With GGA-PBEsol, we obtain for ordered Ta0.25Nb0.75N (#35) a cell volume per atom of 11 Å³ per atom. With r²SCAN, we obtain for CdP2 (#98) a calculated E_gap of 1.0 eV. Experiment gives CdP2 (phase not stated) a band gap of 2.02 eV.